Calculated properties

Calculations on Mg₃Y₂Cu(101̄0) surface (P6₃/mmc) (5.1 Å thin film) with r2SCAN yield a calculated band gap of 0.00 eV.
With rev-vdW-DF2, we obtain for LaIr₄B₄(001) surface (P4₂/n) (7.9 Å thin film) a density of states within about 0.2 eV of the Fermi level of 0.416 states/eV per atom.
Calculations on the (11-20) surface of Sr2PtAl (R3m) (4.3 Å film) with HSE06 yield a calculated band gap of 0.00 eV.
Calculations on HfTi4Al2C3 (R-3m) with r²SCAN+SOC yield a density of states within about 0.4 eV of the Fermi level of 0.315 states/eV per atom.
With HSE06, we obtain for a (101̄0)-cut slab of Co₃AuSn₂ (roughly 11 angstroms thick, using the ordered phase's crystallographic axes, outermost tin atoms replaced by bismuth) a density of states within about 0.2 eV of the Fermi level of 0.239 states/eV per atom, a spin polarisation near the Fermi level of -1.56 % and a largest spin moment on one atom of 1.945 μB.
With r2SCAN, we obtain for a v_Zr[0] center in PbRu₂ZrO₆ (R3) (supercell of 40 atoms) a density of states within about 0.4 eV of the Fermi level of 0.321 states/eV per atom, a spin polarisation near the Fermi level of -71.77 %, a net spin moment of the cell of 12 μB and a largest spin moment on one atom of 1.002 μB.
Calculations on Zr₂N(001) surface (I4₁/amd) (11.9 Å thin film) with r2SCAN yield a work function of 3.23 eV.
Calculations on FeCo₄Al₅(110) surface (P4/mmm) (4.0 Å thin film) with PBEsol+SOC yield a work function of 4.71 eV.
Calculations on Cs2SrMgBr6 (Fm-3m) with r2SCAN yield a formation energy of -2.19 eV/atom.
Calculations on CaMg2Pd9 (P4/mmm) with HSE06 yield a density of states within about 0.4 eV of the Fermi level of 0.555 states/eV per atom.
Calculations on Li2PbMnCl6 (R-3) with HISS yield a hole mass (harmonic mean over directions) of 0.796 m_e, a shear modulus (Hill average) of 13.13 GPa, a Young's modulus (Hill average) of 34.38 GPa, an elastic constant C11 of 48.41 GPa, an elastic constant C12 of 18.17 GPa and an elastic constant C13 of 21.38 GPa.
Calculations on a Mn_Pd center in PtPdNi₆ (P4/mmm) (site fraction 1/4) with r2SCAN yield a substitution energy of -0.86 eV.
Calculations on Mg₂In₇(0001) surface (P3̄1m) (14.6 Å thin film) with r2SCAN (remark: doubtful: the k-mesh, or the interpolation on it, may be too coarse) yield a density of states within about 0.2 eV of the Fermi level of 0.396 states/eV per atom.
Calculations on the (10-10) surface of CaZnIn (P-62m) (12.6 Å film) with r²SCAN+rVV10 yield a surface energy of 0.91 J/m2.
Calculations on Ir₂Co₃Ag(112̄0) surface (P3m1) (5.3 Å thin film) with HSE06 (remark: doubtful: the run may have ended in a false, metastable or unconverged electronic or spin state) yield a magnetic moment of 1.28 μB/atom.
With r2SCAN, we obtain for KAsF₆(010) surface (C2/m) (3.8 Å thin film) a surface energy of 0.09 J/m2.